hexagonal SnAgLa [#187] by r²SCAN -> atomic volume 26.8 Å3/atom